Relaxed structures from a DFT study of interstitial O near the interface of HfO2 on Si(001)

They can include metastable forms and reference structures, such as a clean host or a free molecule. Learned potentials proposed many of the starting structures, and made any amorphous part.

A periodic cell (H4Hf39O91Si104, charge -2), relaxed in HSE06:
238
Lattice="10.8885 0 0 0 10.8885 0 -0.3885 -0.5417 31.6355" pbc="T T T"
O 1.453 9.447 0.191
O 6.606 9.657 0.165
O 1.348 4.291 0.256
Si 7.7 8.418 0.434
Si 0.192 10.477 0.404
Si 2.421 3.063 0.647
Si 0.054 5.253 0.678
Si 2.491 8.301 0.73
Si 5.566 10.847 0.651
Si 7.53 3.221 0.824
Si 5.868 4.991 0.767
Si 1.218 1.33 1.739
Si 9.413 9.468 1.757
Si 6.752 6.812 1.933
Si 4.021 9.575 1.936
Si 4.042 4.089 1.986
Si 9.398 4.066 1.977
Si 1.229 6.804 1.997
Si 6.709 1.415 2.058
Si 2.594 0.047 3.216
Si 8.15 -0.015 3.219
Si 10.764 2.624 3.221
Si 2.655 5.464 3.297
Si 8.118 5.5 3.332
Si 5.343 8.15 3.268
Si 10.709 8.165 3.261
Si 5.292 2.697 3.391
Si 9.443 1.315 4.643
Si 1.257 4.04 4.563
Si 6.703 4.105 4.64
Si 1.226 9.544 4.572
Si 6.737 9.525 4.572
Si 3.923 1.332 4.677
Si 3.979 6.821 4.658
Si 9.445 6.82 4.698
Si 5.344 -0.039 5.95
Si 10.782 -0.031 5.997
Si 2.579 2.714 5.989
Si 8.056 2.697 5.96
Si 5.329 5.442 6.001
Si 10.813 5.404 5.961
Si 2.578 8.173 5.955
Si 8.047 8.177 5.986
Si 1.236 1.347 7.336
Si 6.686 1.331 7.322
Si 3.957 4.063 7.343
Si 9.428 4.055 7.303
Si 1.255 6.776 7.335
Si 6.693 6.81 7.33
Si 3.97 9.501 7.304
Si 9.406 9.507 7.355
Si 2.612 -0.022 8.645
Si 8.065 5.428 8.636
Si 8.031 -0.031 8.703
Si 5.317 2.682 8.683
Si 10.762 2.699 8.678
Si 2.602 5.414 8.71
Si 5.307 8.137 8.675
Si 10.755 8.12 8.688
Si 3.939 1.31 10.037
Si 9.41 1.341 10.028
Si 6.706 4.076 9.981
Si 9.394 6.75 10.048
Si 3.981 6.768 10.049
Si 1.257 9.502 9.991
Si 1.223 4.039 10.059
Si 6.645 9.486 10.051
Si -0.095 -0.029 11.347
Si 8.054 2.733 11.339
Si 5.265 -0.056 11.41
Si 2.577 2.653 11.406
Si -0.139 5.394 11.42
Si 5.35 5.383 11.378
Si 2.598 8.145 11.351
Si 7.983 8.078 11.385
Si 6.636 1.407 12.626
Si 9.392 9.481 12.61
Si 3.982 4.01 12.709
Si 1.268 6.779 12.701
Si 1.227 1.291 12.799
Si 9.383 4.03 12.793
Si 6.653 6.713 12.816
Si 3.903 9.451 12.796
Si 8.026 0.03 13.832
Si 2.673 5.416 14.023
Si -0.163 8.127 13.972
Si -0.113 2.687 14.149
Si 5.308 2.657 14.107
Si 2.555 -0.086 14.199
Si 8.013 5.339 14.201
Si 5.234 8.052 14.151
Si 6.701 9.565 15.147
Si 9.294 1.281 15.336
Si 1.344 4.09 15.397
Si 9.497 6.725 15.393
Si 4.013 1.24 15.51
Si 1.126 9.386 15.476
Si 6.6 3.991 15.585
Si 3.915 6.667 15.613
Si 8.113 8.279 16.408
Si 10.301 10.523 16.64
Si 2.871 2.877 16.733
Si 0.361 5.794 16.681
Si 1.997 7.558 16.667
Si 5.59 -0.046 16.767
Si 7.712 2.285 16.765
Si 5.083 5.103 17.074
O 6.921 7.512 17.166
O 9.15 9.405 17.155
O 6.654 1.115 17.267
O 3.991 3.88 17.494
O 2.047 2.147 17.892
H 8.383 2.846 17.957
O 5.09 9.883 17.993
O 10.53 0.306 18.101
O -0.019 5.246 18.134
H 2.247 7.959 18.066
O 5.655 5.678 18.486
Hf 6.009 7.869 18.939
O 7.735 8.805 19.254
Hf 0.982 1.401 19.404
Hf 9.17 10.156 19.489
O 4.024 7.992 19.578
O 1.782 10.386 19.62
O 10.4 2.732 19.657
O 8.616 6.025 19.677
O 4.262 1.213 19.784
Hf 3.773 10.113 19.823
O 7.999 0.931 19.873
Hf 10.138 4.755 19.922
O 5.928 3.114 20.015
O 2.789 5.047 19.959
O 10.333 8.637 20.104
Hf 3.879 3.437 20.174
Hf 6.885 4.93 20.482
O 6.585 7.009 20.635
Hf 6.134 1.11 20.745
O 1.997 2.564 20.691
O 8.528 3.772 20.719
O 10.585 0.382 20.826
O 5.566 9.961 20.809
Hf 8.498 7.716 21.038
Hf 3.382 6.686 21.067
O 4.893 5.097 21.188
Hf 9.194 1.957 21.33
O 0.529 5.148 21.404
O 8.441 9.766 21.414
O 1.575 7.577 21.537
Hf 0.924 9.532 21.464
O 3.033 9.853 21.714
O 7.315 1.989 22.144
O 3.766 3.173 22.29
O 9.243 6.121 22.262
Hf 1.64 3.724 22.367
O 4.502 7.665 22.39
O 4.996 0.831 22.55
O -0.241 2.762 22.573
O 6.937 4.864 22.571
O 10.284 8.509 22.675
O 2.981 5.504 22.915
Hf 0.213 6.666 22.87
Hf 4.833 9.511 22.866
O 7.654 7.874 23.044
Hf 5.039 4.609 23.228
O 9.138 0.781 23.376
Hf 8.643 9.602 23.416
O 6.774 10.336 23.476
O 0.799 10.427 23.459
O 1.917 2.112 23.632
Hf 3.841 1.721 23.854
Hf 7.857 6.075 23.934
Hf 0.095 1.401 24.129
Hf 7.123 1.351 24.072
O 0.827 4.987 24.067
O 5.668 2.833 24.184
O 3.459 -0.349 24.365
O 1.629 7.697 24.354
O 5.672 5.987 24.54
O 9.884 6.641 24.753
Hf 2.558 5.967 24.898
O 5.039 8.743 24.899
O 3.553 4.145 25.098
O 8.444 4.471 25.221
Hf 1.558 9.583 25.202
O 8.712 9.632 25.516
O 0.179 2.858 25.563
O 8.329 1.762 25.703
Hf 10.408 4.802 25.742
O 6.354 0.403 25.802
O 7.57 7.069 25.8
O 0.805 0.48 25.879
O 4.015 1.542 25.917
Hf 5.613 7.278 26.131
Hf 4.658 10.376 26.12
Hf 9.327 7.829 26.43
O 1.315 5.637 26.522
O 3.584 6.786 26.485
O 0.24 8.798 26.622
Hf 4.009 3.249 26.828
O 2.909 9.463 26.831
Hf 7.736 3.312 26.856
O 5.851 4.182 26.926
Hf 7.84 -0.119 27.146
O 6.064 9.088 27.198
Hf 0.302 1.85 27.399
O 9.71 3.501 27.372
O 9.802 6.072 27.474
O 2.192 2.802 27.679
O 9.717 0.474 27.824
O 7.132 1.738 28.02
Hf 2.186 6.576 28.051
O 8.814 8.888 28.098
O 4.397 0.249 28.157
O 5.904 6.725 28.207
O 1.287 0.209 28.641
O 3.472 5.073 28.585
Hf -0.246 9.718 28.637
O 7.75 4.409 28.821
Hf 2.907 9.873 28.767
O 4.803 2.927 28.881
Hf 5.771 4.862 28.935
O 1.494 8.366 28.913
Hf 9.856 4.742 29.039
O 6.931 -0.455 29.148
Hf 6.243 8.516 29.219
Hf 5.669 1.144 29.334
O 0.183 3.011 29.275
O 1.013 5.439 29.259
Hf 2.074 3.663 29.469
O 4.307 8.65 29.551
O 7.459 7.426 30.533
O 10.155 10.144 30.546
O 2.676 2.3 30.822
O 5.284 4.905 30.868
O 4.792 0.306 30.996
H 7.382 2.27 31.016
O 9.75 5.175 31.008
H 2.734 7.055 31.22

A periodic cell (H4Hf39O91Si104, charge -2), relaxed in HSE06:
238
Lattice="10.8885 0 0 0 10.8885 0 -0.3885 -0.5417 31.6355" pbc="T T T"
O 6.568 9.691 0.111
O 1.392 9.42 0.172
O 1.208 4.189 0.372
Si 7.678 8.463 0.405
Si 0.186 10.508 0.397
Si 5.518 -0.009 0.577
Si 2.411 3.097 0.572
Si 5.886 4.981 0.747
Si 0.001 5.245 0.684
Si 2.461 8.303 0.705
Si 7.527 3.218 0.827
Si 1.247 1.342 1.705
Si 9.387 9.502 1.734
Si 4.024 4.109 1.942
Si 6.733 6.837 1.896
Si 3.995 9.594 1.895
Si 6.665 1.417 2.023
Si 9.354 4.088 1.999
Si 1.203 6.805 1.974
Si 8.112 -0.002 3.197
Si 2.579 0.051 3.2
Si 10.765 2.635 3.185
Si 5.318 8.166 3.233
Si 10.684 8.178 3.232
Si 2.636 5.469 3.271
Si 8.072 5.524 3.329
Si 5.257 2.71 3.358
Si 1.242 4.045 4.545
Si 9.426 1.331 4.607
Si 6.666 4.113 4.623
Si 3.956 6.833 4.63
Si 1.202 9.55 4.551
Si 6.712 9.53 4.554
Si 3.905 1.34 4.66
Si 9.423 6.835 4.681
Si 5.324 -0.032 5.934
Si 8.037 2.708 5.935
Si 10.793 5.411 5.94
Si 2.556 8.179 5.936
Si 10.755 -0.022 5.972
Si 2.559 2.718 5.977
Si 5.299 5.451 5.984
Si 8.024 8.185 5.973
Si 1.212 1.347 7.322
Si 6.67 1.338 7.304
Si 3.935 4.07 7.332
Si 9.407 4.062 7.286
Si 1.236 6.78 7.318
Si 6.671 6.812 7.316
Si 3.948 9.505 7.289
Si 9.386 9.515 7.34
Si 2.59 -0.023 8.635
Si 8.043 5.429 8.626
Si 8.012 -0.025 8.691
Si 5.3 2.687 8.668
Si 10.738 2.702 8.665
Si 2.579 5.418 8.7
Si 5.285 8.139 8.662
Si 10.737 8.124 8.674
Si 3.921 1.314 10.023
Si 9.389 1.344 10.022
Si 1.204 4.038 10.049
Si 6.686 4.075 9.977
Si 9.379 6.749 10.036
Si 3.962 6.768 10.043
Si 1.24 9.498 9.988
Si 6.626 9.488 10.037
Si -0.112 -0.027 11.34
Si 8.031 2.731 11.341
Si 5.248 -0.052 11.398
Si 2.558 2.652 11.398
Si 5.327 5.378 11.376
Si 10.732 5.39 11.413
Si 2.581 8.138 11.356
Si 7.966 8.078 11.37
Si 6.614 1.403 12.634
Si 9.376 9.479 12.597
Si 3.96 4.001 12.713
Si 1.255 6.761 12.707
Si 1.209 1.292 12.797
Si 9.372 4.025 12.79
Si 6.641 6.708 12.803
Si 3.889 9.46 12.788
Si 8.016 0.026 13.83
Si 2.649 5.387 14.047
Si 10.709 8.123 13.959
Si 5.279 2.647 14.123
Si 5.229 8.058 14.129
Si 2.539 -0.081 14.199
Si -0.133 2.678 14.161
Si 8.003 5.335 14.192
Si 6.699 9.557 15.143
Si 9.278 1.263 15.352
Si 1.317 4.058 15.446
Si 9.486 6.723 15.383
Si 3.976 1.237 15.547
Si 1.109 9.383 15.462
Si 6.6 3.978 15.578
Si 3.916 6.677 15.586
Si 8.113 8.274 16.411
Si 1.993 7.559 16.64
Si 0.346 5.806 16.683
Si 10.298 10.508 16.658
Si 5.573 -0.072 16.758
Si 7.688 2.261 16.776
Si 2.87 2.89 16.815
Si 5.097 5.128 17.034
O 6.924 7.501 17.164
O 9.155 9.384 17.188
O 6.63 1.088 17.28
O 3.982 3.951 17.452
H 8.354 2.82 17.973
H 2.233 7.955 18.044
O 5.07 9.815 17.962
O 10.561 0.273 18.126
O 2.208 2.244 18.135
O -0.027 5.32 18.164
O 5.643 5.682 18.464
Hf 5.975 7.833 18.921
O 7.724 8.76 19.27
Hf 1.01 1.333 19.469
Hf 9.196 10.09 19.526
O 3.971 7.885 19.59
O 1.797 10.277 19.594
O 10.568 2.775 19.75
O 8.542 6 19.743
O 4.346 1.084 19.77
Hf 3.793 10.012 19.78
O 8.05 0.869 19.892
Hf 10.112 4.782 19.933
O 5.942 2.994 20.049
Hf 3.898 3.158 20.306
O 10.304 8.577 20.269
O 2.512 4.602 20.417
Hf 6.834 4.855 20.499
O 6.473 6.96 20.636
O 8.517 3.711 20.657
O 5.619 9.803 20.744
O 10.575 0.337 20.82
Hf 6.196 0.996 20.782
O 2.107 2.021 21.032
O 4.835 4.979 21.131
Hf 3.379 6.554 21.122
Hf 8.318 7.701 21.066
Hf 9.209 1.939 21.364
O 0.365 5.279 21.468
Hf 0.948 9.541 21.48
O 8.43 9.73 21.47
O 1.625 7.61 21.589
O 3.109 10.034 21.711
O 7.326 1.955 22.189
O 3.907 2.957 22.321
Hf 1.627 3.825 22.262
O 9.181 6.32 22.352
O 4.42 7.584 22.369
O 5.039 0.691 22.509
O 10.608 2.848 22.531
O 6.914 4.84 22.562
Hf 5.041 9.359 22.843
O 3.029 5.403 22.944
Hf 0.183 6.774 22.953
O 10.502 8.793 23.011
Hf 3.151 0.971 23.085
O 7.496 7.948 23.056
O 1.182 -0.094 23.273
Hf 5.029 4.438 23.323
O 9.203 0.767 23.379
Hf 8.622 9.627 23.49
O 6.782 10.41 23.603
O 1.892 2.41 23.706
O 0.815 5.076 24.043
Hf 7.802 6.085 23.97
Hf 0.103 1.557 24.127
Hf 7.108 1.427 24.174
O 3.446 10.034 24.179
O 1.656 7.673 24.361
O 5.868 2.968 24.527
O 5.701 5.968 24.517
O 9.876 6.719 24.787
O 5.28 8.678 24.829
Hf 2.583 5.956 24.936
O 3.67 4.241 25.127
Hf 1.526 9.562 25.135
O 3.857 1.278 25.184
O 8.49 4.502 25.199
O 0.188 2.943 25.557
O 8.649 9.654 25.57
O 8.391 1.74 25.748
O 0.747 0.473 25.773
Hf 10.44 4.88 25.752
O 7.593 7.034 25.842
O 6.285 0.578 25.948
Hf 4.673 10.323 25.893
Hf 5.636 7.237 26.157
Hf 4.275 2.85 26.316
O 1.37 5.636 26.539
O 3.592 6.871 26.474
Hf 9.315 7.864 26.492
O 0.232 8.822 26.602
O 2.899 9.541 26.691
Hf 7.768 3.375 26.861
O 5.863 4.139 26.914
Hf 7.868 -0.026 27.177
O 5.998 9.085 27.163
Hf 0.39 1.899 27.351
O 2.425 2.755 27.358
O 9.757 3.528 27.368
O 9.874 6.115 27.494
O 9.759 0.546 27.825
O 4.362 0.417 27.924
O 7.134 1.837 28.076
Hf 2.229 6.645 28.084
O 8.831 8.964 28.137
O 5.964 6.746 28.201
O 1.336 0.273 28.574
Hf -0.217 9.793 28.635
Hf 2.953 9.957 28.628
O 7.793 4.46 28.735
O 3.593 5.336 28.747
O 4.643 2.97 28.811
Hf 5.765 4.861 28.863
O 1.533 8.462 28.87
Hf 10.019 4.729 29.015
O 6.87 -0.396 29.081
O 0.454 3.03 29.107
Hf 5.598 1.206 29.243
Hf 2.44 3.638 29.163
O 1.129 5.404 29.208
Hf 6.243 8.552 29.177
O 4.305 8.738 29.467
O 7.47 7.485 30.508
O 10.185 10.23 30.532
O 2.703 2.441 30.756
O 5.394 4.818 30.826
O 4.742 0.327 30.903
H 7.393 2.292 31.019
O 9.769 5.141 30.964
H 2.711 7.07 31.191

A periodic cell (H4Hf39O91Si104, charge -1, net moment 1 μB), relaxed in HSE06:
238
Lattice="10.8885 0 0 0 10.8885 0 -0.3885 -0.5417 31.6355" pbc="T T T"
O 1.451 9.448 0.188
O 6.604 9.653 0.16
O 1.349 4.292 0.256
Si 7.701 8.416 0.434
Si 0.19 10.478 0.404
Si 2.421 3.063 0.647
Si 5.565 10.844 0.648
Si 0.055 5.254 0.676
Si 2.49 8.302 0.726
Si 7.532 3.222 0.821
Si 5.868 4.989 0.764
Si 1.217 1.331 1.736
Si 9.411 9.469 1.756
Si 6.751 6.812 1.931
Si 4.02 9.576 1.933
Si 4.043 4.091 1.985
Si 9.398 4.067 1.975
Si 1.229 6.806 1.994
Si 6.708 1.416 2.052
Si 2.594 0.05 3.212
Si 8.149 -0.013 3.215
Si 10.764 2.625 3.218
Si 2.655 5.466 3.293
Si 8.118 5.502 3.328
Si 5.342 8.151 3.264
Si 10.709 8.167 3.257
Si 5.292 2.698 3.387
Si 9.442 1.317 4.638
Si 1.255 4.042 4.557
Si 6.702 4.107 4.635
Si 1.225 9.547 4.567
Si 6.735 9.528 4.566
Si 3.922 1.334 4.671
Si 3.977 6.824 4.653
Si 9.444 6.823 4.693
Si 5.343 -0.036 5.944
Si 10.782 -0.027 5.991
Si 2.579 2.718 5.982
Si 8.056 2.701 5.956
Si 5.329 5.445 5.994
Si 10.812 5.407 5.955
Si 2.577 8.177 5.95
Si 8.046 8.181 5.98
Si 6.684 1.336 7.314
Si 1.235 1.352 7.328
Si 3.956 4.068 7.334
Si 9.427 4.06 7.297
Si 1.253 6.78 7.326
Si 6.692 6.814 7.322
Si 3.968 9.506 7.297
Si 9.404 9.512 7.347
Si 2.611 -0.017 8.639
Si 8.063 5.432 8.631
Si 8.03 -0.025 8.695
Si 5.316 2.688 8.675
Si 10.763 2.704 8.672
Si 2.6 5.418 8.701
Si 5.306 8.142 8.667
Si 10.754 8.126 8.681
Si 3.937 1.319 10.026
Si 9.409 1.348 10.018
Si 6.7 4.082 9.974
Si 3.978 6.774 10.036
Si 9.393 6.757 10.039
Si 1.252 9.509 9.981
Si 6.644 9.492 10.041
Si 1.223 4.045 10.052
Si -0.098 -0.02 11.341
Si 8.053 2.74 11.333
Si 2.594 8.149 11.341
Si 5.263 -0.049 11.402
Si 2.578 2.66 11.404
Si -0.141 5.402 11.415
Si 5.345 5.393 11.372
Si 7.981 8.086 11.381
Si 6.635 1.411 12.615
Si 9.397 9.483 12.601
Si 3.982 4.018 12.702
Si 1.269 6.782 12.692
Si 1.226 1.298 12.79
Si 9.382 4.04 12.781
Si 6.652 6.72 12.806
Si 3.899 9.458 12.777
Si 8.034 0.037 13.841
Si 2.671 5.424 14.03
Si -0.156 8.137 13.976
Si -0.12 2.693 14.143
Si 5.32 2.673 14.107
Si 5.22 8.054 14.148
Si 2.55 -0.087 14.192
Si 8.006 5.346 14.199
Si 6.668 9.586 15.12
Si 9.293 1.298 15.341
Si 1.322 4.103 15.385
Si 9.491 6.732 15.375
Si 4.011 1.252 15.471
Si 1.127 9.394 15.483
Si 6.604 4.005 15.591
Si 3.908 6.68 15.619
Si 8.098 8.297 16.439
Si 10.305 10.543 16.646
Si 2.864 2.889 16.745
Si 0.359 5.816 16.718
Si 2.002 7.58 16.69
Si 5.586 -0.027 16.789
Si 7.718 2.305 16.778
Si 5.084 5.12 17.076
O 6.89 7.535 17.148
O 9.14 9.424 17.127
O 6.652 1.131 17.256
O 3.995 3.887 17.457
O 2.042 2.14 17.881
H 8.387 2.852 17.975
O 5.076 9.897 17.984
O 10.525 0.312 18.107
H 2.261 7.987 18.085
O -0.022 5.248 18.153
O 5.657 5.694 18.482
Hf 6.004 7.865 18.973
O 7.748 8.794 19.231
Hf 0.981 1.411 19.424
Hf 9.166 10.161 19.507
O 4.024 7.997 19.579
O 1.776 10.393 19.622
O 10.395 2.736 19.661
O 8.61 6.013 19.668
O 4.26 1.216 19.787
Hf 3.764 10.116 19.839
O 7.996 0.935 19.873
O 2.837 5.062 19.902
O 5.93 3.117 20.012
Hf 10.135 4.754 19.96
O 10.339 8.637 20.092
Hf 3.885 3.442 20.207
Hf 6.89 4.921 20.507
O 6.595 7.006 20.647
O 1.992 2.586 20.694
O 8.532 3.768 20.746
O 10.585 0.385 20.831
Hf 6.13 1.105 20.752
O 5.573 9.955 20.796
Hf 8.524 7.706 21.039
Hf 3.38 6.675 21.073
O 4.898 5.089 21.211
Hf 9.19 1.95 21.349
O 0.568 5.14 21.407
O 8.439 9.758 21.408
O 1.578 7.576 21.535
Hf 0.924 9.527 21.471
O 3.03 9.856 21.72
O 7.309 1.982 22.149
O 9.264 6.099 22.235
O 3.756 3.168 22.309
Hf 1.635 3.71 22.408
O 4.507 7.668 22.378
O 4.993 0.819 22.551
O -0.245 2.758 22.588
O 6.942 4.85 22.585
O 10.277 8.491 22.653
O 2.981 5.504 22.918
Hf 0.226 6.658 22.874
Hf 4.838 9.505 22.879
O 7.673 7.858 23.037
Hf 5.042 4.597 23.252
O 9.135 0.771 23.367
Hf 8.647 9.59 23.422
O 6.78 10.321 23.469
O 0.783 10.407 23.467
O 1.912 2.078 23.639
Hf 3.84 1.705 23.865
Hf 7.864 6.065 23.941
Hf 7.124 1.339 24.079
Hf 0.085 1.385 24.146
O 0.831 4.975 24.072
O 5.669 2.819 24.19
O 3.461 -0.359 24.369
O 1.626 7.688 24.35
O 5.679 5.984 24.543
O 9.885 6.63 24.745
Hf 2.563 5.965 24.907
O 5.041 8.735 24.901
O 3.556 4.138 25.094
O 8.448 4.463 25.223
Hf 1.557 9.572 25.213
O 8.72 9.624 25.51
O 0.186 2.849 25.569
O 8.336 1.755 25.697
Hf 10.41 4.791 25.748
O 6.356 0.389 25.797
O 7.574 7.065 25.796
O 0.803 0.468 25.885
O 4.018 1.535 25.925
Hf 5.618 7.273 26.138
Hf 4.658 10.367 26.129
Hf 9.332 7.819 26.434
O 1.317 5.636 26.523
O 3.589 6.783 26.486
O 0.244 8.784 26.624
Hf 4.011 3.244 26.835
O 2.909 9.456 26.837
Hf 7.736 3.303 26.858
O 5.853 4.178 26.924
Hf 7.842 -0.13 27.15
O 6.066 9.082 27.2
Hf 0.304 1.842 27.409
O 9.71 3.492 27.374
O 9.803 6.061 27.472
O 2.194 2.796 27.684
O 9.716 0.466 27.825
O 7.131 1.726 28.011
Hf 2.188 6.573 28.056
O 8.816 8.881 28.095
O 4.399 0.24 28.159
O 5.909 6.721 28.208
O 1.286 0.203 28.645
O 3.474 5.065 28.582
Hf -0.246 9.711 28.644
O 7.75 4.398 28.821
Hf 2.907 9.867 28.775
O 4.809 2.92 28.878
Hf 5.773 4.857 28.935
O 1.493 8.362 28.917
Hf 9.856 4.735 29.042
O 6.933 -0.462 29.149
Hf 6.242 8.51 29.225
Hf 5.671 1.137 29.333
O 0.183 3.007 29.278
O 1.014 5.436 29.259
Hf 2.075 3.661 29.472
O 4.305 8.639 29.552
O 7.461 7.421 30.534
O 10.149 10.144 30.547
O 2.68 2.3 30.824
O 5.281 4.904 30.866
O 4.788 0.299 30.992
H 7.391 2.269 31.015
O 9.749 5.173 31.008
H 2.737 7.056 31.218
